Calculated properties

When the reaction Mo(N(CH3)2)3(NH)* + H* → Mo(N(CH3)2)2(NH)* + HN(CH3)2* on Mo/N-terminated β-Mo2N(001) is calculated with optB88-vdW//rev-vdW-DF2 (remark: this method puts whole depositions too far uphill), the ΔE_rxn (species adsorbed separately) is 0.14 eV.
When the band of the skeletal bend at Hf bonded to F and six O (mixed with the skeletal bend at W bonded to five F and two O; the 2nd highest in wavenumber of 4 such; one mode per cell) at the reacting site after the step O-H* + WF6 → O-WF5* + HF on hydroxylated monoclinic HfO2(-111), with 2.3 terminal OH and 2.3 bridging OH per nm² (1.3 nm² cell) is calculated with r2SCAN+rVV10 (remark: such values missed their lab check in r2SCAN+rVV10; the product may have lower forms), the band position (harmonic approximation) is 571 1/cm and the vibrational wavenumber in the harmonic approximation with hydrogen exchanged for deuterium is 571 1/cm.
When polar orthorhombic ZrO2 (space group 29) with cation-site Ga at 6.25% and compensating O vacancies on 1.56% of the O sublattice ((001) layer strained biaxially by -2%, random alloy modelled by a single Zr30Ga2O63 SQS, no domain walls, long axis as 1 and polarization direction as 3, fluorite taken as the nonpolar reference) is calculated with r2SCAN (remark: not checked against measurements; functionals disagree widely), the piezoelectric charge constant d33,f of a clamped film, perpendicular to the film plane is -0.80 pm/V.
We ran scalar-relativistic LDA on the iron–antimony neutral-atom pair in isolation (lowest-energy electronic solution found, classical scattering integral over the repulsive part of the pair potential, energy as ECM) (remark: not checked against measurements) and found that its diffusion cross-section Q⁽¹⁾ at E = 100 eV is 4.36 Å², its diffusion cross-section Q⁽¹⁾ at E = 300 eV is 2.76 Å², its diffusion cross-section Q⁽¹⁾ at E = 1000 eV is 1.47 Å² and its diffusion cross-section Q⁽¹⁾ at E = 3000 eV is 0.783 Å².
We ran RPBE//r2SCAN+rVV10 on the reaction Zr* + 4 F* + 3 CH3OH(g) → Zr vacancy + ZrF(OCH3)3(g) + 3 HF(g) at a top Zr atom (originally bonded to 6 F) on (100) surface of β-ZrF4 (cell area 1.54 nm²) (remark: r2SCAN+rVV10 missed its lab check on which materials etch) and found that its overall ΔE per removed atom is 2.14 eV.
When the reaction O-H* + Ru(EtCp)2 → O-Ru(EtCp)* + EtCpH (Ru(EtCp)2 = bis(ethylcyclopentadienyl)ruthenium) at a full inhibitor layer of aniline (bound by aniline + OH* → C6H6N* + H2O; 4.5 per nm²), less one molecule per cell, on amorphous Al2O3 with 7.2 OH/nm² (supercell area of 1.11 nm²) is calculated with ωB97M-V//r2SCAN+rVV10 (remark: not checked against measurements; a surface atom is drawn up, over an unknown barrier; crowded by its periodic images; from a constrained structure, not a true saddle; one patch of a glass that a learned potential made; the slab has a lower form), the ΔE‡ (from the adsorbed state) is 4.92 eV.
When gaseous AuH (name: gold monohydride) is calculated with ωB97X-D3(BJ), the zero-point energy EZP is 0.139 eV and the ω_harm is 2236 1/cm.
We ran r2SCAN-D4/SMD//B3LYP-D4 with 12 explicit outer waters on [Si(OH)3(H2O)2]⁺ = [Si(OH)4] + H2O + H⁺ (aqueous) (remark: the same calculation in ωB97M-V/SMD missed its lab check; the method's mean absolute error on like measurements is 2.6 log units) and found that its pKa value at 25 °C is -7.6.
We ran r2SCAN (VASP) on interstitial Cu at the (111) extrinsic stacking fault in germanium in Fd-3m, cubic (net charge +1 e) and found that its QTAIM charge q(Cu) on the minimum-energy site in or adjoining the fault is 0.1 e, its minimum Cu–Ge separation for the most stable site at or adjacent to the fault is 2.450 Å, its Bader charge on Cu in the bulk-like region far from the fault is 0.1 e and its d_min(Cu–Ge) far from the fault is 2.448 Å.
When a single Rh adatom on α-cristobalite SiO2(101) with 4.9 Si-CH3 per nm² (not reacted with the substrate) is calculated with PBEsol (remark: the same calculation in r2SCAN+rVV10 missed its lab check; an atom lies within the surface), the −E_ads, relative to the free atom (positive for stable adsorption) is 2.45 eV.
When MoF6 adsorbed on a full inhibitor layer of 3-hexyne (bound by hexyne → C6H9* + ½ H2; 3.4 per nm²) on bare W(110) (1.48 nm² cell, gas at 10 Pa) is calculated with transition-state theory on optB88-vdW//r2SCAN+rVV10 (remark: not checked against measurements; each molecule is taken to wait as the bound ion; the adsorbed precursor is ionized, so this holds only at about one per cell; with estimated vibrations), the log10 θeq of the intact molecule at 400 °C, neglecting reactions is -2.6.
We ran r2SCAN+rVV10 on rock salt Al0.67Sc0.33N with Ga on 25% of the cation sites (stress-free, one quasi-random Al20Sc16Ga12N48 cell) and found that its average Bader charge of Al is 2.52 e, its average Bader charge of Sc is 1.90 e, its average Bader charge of Ga is 1.71 e and its average Bader charge of N is -2.11 e.
When monoclinic P21/c ZrO2 doped with 25% Ti on the cation sites (σ = 0, single SQS configuration, Zr24Ti8O64) is calculated with HSE06 on r2SCAN+rVV10 geometries (remark: not checked against measurements), the offset of the highest occupied level from that of the polar Pca2_1 phase, aligned at the anions is 0.13 eV and the lowest unoccupied level relative to that of the polar Pca21 phase, aligned at the anions is -0.05 eV.
When an extra Al atom in phosphosilicate glass with one P to eight Si (charge +3, Fermi level at mid-gap, mean over cells' lowest sites) is calculated with PBEsol on r2SCAN geometries (remark: not checked against measurements; the glass is a bond-switching model), the E_sol vs. bulk Al is 2.59 eV and the incorporation energy relative to an isolated Al atom is -1.21 eV.
We ran HSE06 on r2SCAN geometries on a Ga atom (bonded to 4 O and 1 H; to 4 O without the defect; 2.04 Å from the defect) at interstitial H (charge -1; as H on metal; nearest metals In at 1.8 Å, Ga at 2.0 Å, Ga at 2.6 Å, Zn at 2.8 Å and In at 3.4 Å) in amorphous In-Ga-Zn oxide (In:Ga:Zn = 5:1:3) (remark: such values missed their lab check; a learned potential made the glass; usually not the lowest form at this charge) and found that its ⁷¹Ga quadrupole coupling constant (C_Q) is 14.5 MHz.
We ran rev-vdW-DF2 on CNH(a) → NH(a) + C(a), RhAl(110), Al/Rh termination (remark: not checked against measurements) and found that its ΔE_rxn (species adsorbed separately) is 0.75 eV.
When the gas-phase reaction CoCp(CO)2 + Si(NH2)4 → Co(NH2)(CO)2 + Si(NH2)3(cyclo[CHCHCHCHCH]) (second reactant: a molecular model of an amino group; surface modeled: silicon nitride) is calculated with ωB97X-D3(BJ), the length of the new silicon–carbon bond in the second reaction product is 1.91 Å, the Mayer's bond order for the new silicon-carbon bond in the second-listed product is 0.92 and the Hirshfeld partial charge q(Si) in the second product is 0.45 e.
When the gas-phase abstraction pathway from SiH3N(CH3)2 + O to SiH2N(CH3)2 + OH is calculated with r2SCAN-D4//ωB97X-D3(BJ), the enthalpy of reaction at 298 K is -82.2 kJ/mol.
We ran HSE06 on r2SCAN geometries on a Zn atom (bonded to 4 O at 1.87 to 2.09 Å) in amorphous In-Ga-Zn oxide (In:Ga:Zn = 1:1:2) (defect-free, quenched sample 4) (remark: such values missed their lab check; a learned potential made the glass) and found that its C_Q(⁶⁷Zn) is -34.5 MHz.
When SiGe (F-43m) with Sb on 3.7% of the Ge sites (8.7×10²⁰ cm⁻³) (ordered alloy, periodic array of neutral dopants, at the undoped r2SCAN lattice, no spin-orbit coupling) is calculated with TASK on r2SCAN geometries (remark: not checked against measurements), the height of the Fermi level above the conduction band bottom is 0.264 eV.
We ran HSE06 on r2SCAN geometries on an O atom (bonded to 1 Ga and 2 Zn; 3.58 Å from the defect) at interstitial H (charge -1; as a hydroxyl; nearest metals Zn at 2.4 Å, Ga at 2.5 Å, Ga at 2.7 Å, Zn at 2.9 Å and Zn at 2.9 Å) in amorphous-phase InGaZnO4 (remark: such values missed their lab check; a learned potential made the glass; it may ionize in a larger cell; metals trap two of the electrons, and in HSE06 such forms are almost never as stable as charge +1) and found that its electric quadrupole coupling constant C_Q of the O-17 nucleus is 5.07 MHz.
We ran r2SCAN on HSE06 geometries on N_As–V_Ga in zinc-blende gallium arsenide (charge -1, spin 1, about Cs symmetry, nucleus: Ga with 4 As at 2.44 to 2.47 Å, 2.44 Å from the atom with the most spin, mean of 2 alike) (remark: the isotropic part lacks core polarization; in a test radical the isotropic part was over 25% off the all-electron value) and found that its ⁶⁹Ga isotropic hyperfine coupling is -18.7 MHz and its b(⁶⁹Ga) (axial hf term, A∥ = a + 2b) is 1.77 MHz.
We ran r2SCAN-D4//ωB97X-D3(BJ) on the gas-phase dipolar dissociation e⁻ + WO → W⁺ + O⁻ + e⁻ (remark: not checked against measurements; includes a large, rough spin-orbit shift; a ground state's spin is unsure) and found that its thermodynamic energy threshold E_thr at 0 K is 13.36 eV.
When an O atom (bonded to 3 In and 1 Ga; 3.44 Å from the defect) at an O vacancy (charge +2; the missing O was bonded to 2 Ga and 1 Zn; nearest metals Zn at 2.0 Å, Ga at 2.2 Å, Ga at 2.3 Å, Ga at 2.5 Å and Ga at 3.3 Å) in a-InGaZnO (In:Ga:Zn = 2:1:1) is calculated with LAK on r2SCAN geometries (remark: such values missed their lab check; a learned potential made the glass), the electric quadrupole coupling constant C_Q of the O-17 nucleus is -1.45 MHz.